1. In2NAs (P3m1): r2SCAN (remark: doubtful) electrical resistivity at 300 K 60.9 uOhm cm
2. Ti2Si (P-62m): PBEsol electrical resistivity at 300 K 27.8 uOhm cm
3. Zr6Ge2Al (P-62m): r2SCAN electrical resistivity at 300 K 96.7 uOhm cm
4. Y2Si3 (Fdd2): r2SCAN electrical resistivity at 300 K 55.1 uOhm cm
5. MoRh (P-6m2): r2SCAN electrical resistivity at 300 K 13.8 uOhm cm
6. ZrTa3C4 (Pm-3m): PBEsol electrical resistivity at 300 K 16.7 uOhm cm
7. ScZnGa5 (P4/mmm): r2SCAN electrical resistivity at 300 K 22.6 uOhm cm
8. Ru2Cu (P63/mmc): PBEsol electrical resistivity at 300 K 19.0 uOhm cm
9. SrMg2Rh (R3m): r2SCAN electrical resistivity at 300 K 21.7 uOhm cm
10. NbTa5C6 (P-3m1): PBEsol electrical resistivity at 300 K 17.3 uOhm cm
11. Zr2NbC2 (C2/c), using the Ta2NbC2 cell parameters: PBEsol electrical resistivity at 300 K 31.4 uOhm cm
12. Ru3CdAl4 (Pmmm): PBEsol electrical resistivity at 300 K 9.8 uOhm cm